crystal  symmetry  system  theory  result
double perovskite WCoBa2O6  -  -  PBEsol+U+V  average linear-response Hubbard U 7.91 eV; linear-response inter-site V averaged over the ligands 1.03 eV
orthorhombic CoLi3O4  #65  element: Co  PBEsol+U+V  average linear-response Hubbard U 8.67 eV; linear-response inter-site V averaged over the ligands 1.42 eV; d character of the VBM (PBEsol+U+V) 1 %
monoclinic NbTeI3  #13  element: Nb  PBEsol+U+V  average linear-response Hubbard U 3.36 eV; linear-response inter-site V averaged over the ligands 0.24 eV; d character of the VBM (PBEsol+U+V) 29 %
alpha-Sr2CrO4  I4/mmm  element: Cr  PBEsol+U+V  average linear-response Hubbard U 7.07 eV; linear-response inter-site V averaged over the ligands 1.51 eV; d character of the VBM (PBEsol+U+V) 2 %
trigonal ReVCl6  #162  element: Re  PBEsol+U+V  average linear-response Hubbard U 2.70 eV; linear-response inter-site V averaged over the ligands 0.02 eV; d character of the VBM (PBEsol+U+V) 46 %
monoclinic NiLi2F5  #12  element: Ni  PBEsol+U+V  average linear-response Hubbard U 7.42 eV; linear-response inter-site V averaged over the ligands 1.08 eV; d character of the VBM (PBEsol+U+V) 7 %
FeMoO3  Pnma  element: Mo  PBEsol+U+V  average linear-response Hubbard U 4.67 eV; linear-response inter-site V averaged over the ligands 1.12 eV; d character of the VBM (PBEsol+U+V) 56 %
cubic Mn7O8  #225  element: Mn  PBEsol+U+V  average linear-response Hubbard U 6.20 eV; linear-response inter-site V averaged over the ligands 0.68 eV; d character of the VBM (PBEsol+U+V) 30 %
spinel Co2SiO4  -  element: Co  PBEsol+U+V  average linear-response Hubbard U 7.39 eV; linear-response inter-site V averaged over the ligands 0.78 eV; d character of the VBM (PBEsol+U+V) 13 %
orthorhombic FeF3  #62  element: Fe  PBEsol+U+V  average linear-response Hubbard U 5.99 eV; linear-response inter-site V averaged over the ligands 1.40 eV; d character of the VBM (PBEsol+U+V) 15 %
MgFe4MoO8  C2/m  element: Mo  PBEsol+U+V  average linear-response Hubbard U 4.41 eV; linear-response inter-site V averaged over the ligands 1.00 eV; d character of the VBM (PBEsol+U+V) 50 %
rhombohedral FeLiF6  #148  element: Fe  PBEsol+U+V  average linear-response Hubbard U 5.28 eV; linear-response inter-site V averaged over the ligands 0.68 eV; d character of the VBM (PBEsol+U+V) 1 %
MnMo2O4  I41/amd  element: Mo  PBEsol+U+V  average linear-response Hubbard U 4.32 eV; linear-response inter-site V averaged over the ligands 0.84 eV; d character of the VBM (PBEsol+U+V) 60 %
orthorhombic PtNi2O4  #65  element: Ni  PBEsol+U+V  average linear-response Hubbard U 7.54 eV; linear-response inter-site V averaged over the ligands 0.72 eV; d character of the VBM (PBEsol+U+V) 23 %
trigonal Fe3CoKO7  #143  element: Co  PBEsol+U+V  average linear-response Hubbard U 7.64 eV; linear-response inter-site V averaged over the ligands 1.76 eV; d character of the VBM (PBEsol+U+V) 14 %
trigonal Fe3TlO6  #149  element: Fe  PBEsol+U+V  average linear-response Hubbard U 6.74 eV; linear-response inter-site V averaged over the ligands 1.14 eV; d character of the VBM (PBEsol+U+V) 15 %
Rb2CoF6  Fm-3m  element: Co  PBEsol+U+V  average linear-response Hubbard U 6.31 eV; linear-response inter-site V averaged over the ligands 1.43 eV; d character of the VBM (PBEsol+U+V) 9 %
CsNiO2  C2/c  element: Ni  PBEsol+U+V  average linear-response Hubbard U 8.94 eV; linear-response inter-site V averaged over the ligands 1.22 eV; d character of the VBM (PBEsol+U+V) 5 %
Ba2La2Cu2ZnSiO10  Fmm2  element: Cu  PBEsol+U+V  average linear-response Hubbard U 9.69 eV; linear-response inter-site V averaged over the ligands 1.02 eV; d character of the VBM (PBEsol+U+V) 7 %
monoclinic Fe3O4  #12  element: Fe  PBEsol+U+V  average linear-response Hubbard U 6.48 eV; linear-response inter-site V averaged over the ligands 1.01 eV; d character of the VBM (PBEsol+U+V) 34 %
orthorhombic InMnSr2O5  #46  element: Mn  PBEsol+U+V  average linear-response Hubbard U 7.02 eV; linear-response inter-site V averaged over the ligands 1.38 eV; d character of the VBM (PBEsol+U+V) 0.0 %
tetragonal PdMnRb2Cl6  #123  element: Pd  PBEsol+U+V  average linear-response Hubbard U 5.87 eV; linear-response inter-site V averaged over the ligands 0.76 eV; d character of the VBM (PBEsol+U+V) 16 %
orthorhombic WCoI5  #40  element: W  PBEsol+U+V  average linear-response Hubbard U 2.93 eV; linear-response inter-site V averaged over the ligands 0.02 eV; d character of the VBM (PBEsol+U+V) 34 %
orthorhombic CuMn3Li2As3  #59  element: Mn  PBEsol+U+V  average linear-response Hubbard U 5.45 eV; linear-response inter-site V averaged over the ligands 0.28 eV; d character of the VBM (PBEsol+U+V) 38 %